Calculated properties

Task: estimate the transition-state theory on rev-vdW-DF2//r2SCAN+rVV10 result for the reaction Ru(EtCp)2 → Ru(EtCp)* + EtCp* (Ru(EtCp)2 = bis(ethylcyclopentadienyl)ruthenium) at a full inhibitor layer of (dimethylamino)dimethyl(octyl)silane (bound by SiMe2(nOct)(NMe2) → SiC12H28N* + ½ H2; 1.3 per nm²) on clean (111) facet of Cu (supercell area 1.48 nm², p_gas = 10 Pa) (remark: not checked against measurements; a surface atom is drawn up, over an unknown barrier; from a constrained structure, not a true saddle; the final products' energy is unknown; with estimated vibrations).
Answer: log₁₀ of the net reaction rate per surface site (s⁻¹) at 150 °C, side reactions ignored -35.5, log₁₀ of the net reaction rate per surface site (s⁻¹) at 250 °C, side reactions ignored -28.8 and log₁₀ of the net reaction rate per surface site (s⁻¹) at 350 °C, side reactions ignored -24.2

Q: What does optB88-vdW//r2SCAN+rVV10 give for the reaction [C6H5S]* + Mo(CO)6 → [C6H5S]Mo(CO)5* + CO at a full inhibitor layer of benzenethiol (bound by PhSH → C6H5S* + ½ H2; 2.8 per nm²), less one molecule per cell, on clean TiN(100) surface (supercell area of 1.78 nm²) (remark: not checked against measurements; its electronic state is in doubt)?
A: The ΔE‡ (from the adsorbed state) is 1.31 eV.